{"formula": "cubic germanium diselenide", "sg": "Fd-3m", "xc": "Boltzmann equation in r²SCAN", "off-diagonal share of κ_lat at 300 K with the r2SCAN meta-GGA [%]": 11.38, "mode-averaged phonon linewidth normalized by frequency at 300 K with the r2SCAN meta-GGA [%]": 4.0}